Ba3 O16 Pb1 S4 (Pm) by r²SCAN shifted to the HSE06 gap -> RI at 589 nm (along b) 1.73, real part of the refractive index for E ∥ a at 589 nm 1.73, refractive index for 589 nm light polarised parallel to the c-axis 1.75
C14H9Cl2NO (P21) by r²SCAN+rVV10 -> calculated energy gap 3.8 eV
K2 Pa2 Te6 U1 (C2/m) by r²SCAN+rVV10 -> saturation magnetization 0.17 T, spin polarization at the Fermi level 100 %
Mn1 O3 Tl1 (C2/c) by HSE06 -> calculated energy gap 1.2 eV
Cu1 F5 Tl1 (C2/c) by r²SCAN+U -> zz component of the Tl electric-field-gradient tensor in its principal axis system -36.9 ×10²¹ V/m², asymmetry parameter η of the Tl EFG tensor 0.05, zz component of the Cu electric-field-gradient tensor in its principal axis system -26.2 ×10²¹ V/m², asymmetry parameter η of the Cu EFG tensor 0.39, magnitude of e²qQ/h at the Cu site 139 MHz, highest-frequency Cu NQR line 71.4 MHz
S4 Sc2 Y1 (Cmcm) by r²SCAN -> product of resistivity and electron mean free path along the least favourable axis 70.7 ×10⁻¹⁶ Ω m²
Au1 F6 Pt1 (P-1) by HSE06 -> calculated energy gap 2.4 eV
Ni2 Pt1 Rb2 Se4 (Fmmm) by r²SCAN+rVV10 -> energy offset between the first and second valence bands 0.22 eV
Cl8 In1 Pa1 Tl2 (P2/m) by r²SCAN+rVV10 -> Tl 6s orbital occupancy per atom 1.9, Tl 6s-band center vs. VBM (occupied states) -3.49 eV, Tl 6p orbital occupancy per atom 0.7, In 5s orbital occupancy per atom 1.9, In 5s-band center vs. VBM (occupied states) -1.96 eV, In 5p orbital occupancy per atom 0.7
Ge2 La1 Mg1 Pd2 (P-3m1) by r²SCAN -> N_5d(E<sub>F</sub>) of La in states/(eV·La atom) 0.78, N_4f(E<sub>F</sub>) of La in states/(eV·La atom) 0.098, N_4d(E<sub>F</sub>) of Pd in states/(eV·Pd atom) 0.29, N_4s(E<sub>F</sub>) of Ge in states/(eV·Ge atom) 0.026, N_4p(E<sub>F</sub>) of Ge in states/(eV·Ge atom) 0.61
Co2 Cu1 Zr2 (Immm) by r²SCAN -> shear modulus 40.8 GPa, Young's modulus of elasticity 112 GPa, lateral contraction ratio ν 0.37, volumetric mass density 7.82 g/cc, bulk modulus (K) 145 GPa, universal anisotropy 0.69
Pa1 S6 Sn2 Tl3 (C2/m) by r²SCAN+rVV10 -> E_above_hull 0.0 meV/atom, cohesive energy (E<sub>coh</sub>) 4.17 eV per atom, volumetric mass density 6.59 g/cc, heat of formation with spin-orbit effects included -0.860 eV per atom